Calculated properties

Within HSE06, Zr(HPO₄)F₂ (C2/m) is found to have a theoretical minimum direct energy gap of 6.55 eV.